r2SCAN on HSE06 geometries gives Y at the Al position next to Hf at the Al position (Y_Al–Hf_Al) in AlN (charge 0, spin 1/2, about C1 symmetry, nucleus: Al with 4 N at 1.85 to 1.92 Å, 3.07 Å from the atom with the most spin) (remark: the isotropic part lacks core polarization) an a_iso(²⁷Al) of 6.73 MHz and a ²⁷Al dipolar hyperfine coupling b (A∥ = a_iso + 2b) of 5.69 MHz.

HSE06 hybrid DFT predicts that Ta at the Al position (Ta_Al) in sapphire (Al2O3) (charge +1, spin 1/2, about C1 symmetry, nucleus: Al with 6 O at 1.84 to 1.99 Å, 3.54 Å from the atom with the most spin) (remark: the isotropic part lacks core polarization) has an a_iso(²⁷Al) of 23.9 MHz and a ²⁷Al dipolar hyperfine coupling b (A∥ = a_iso + 2b) of 1.65 MHz.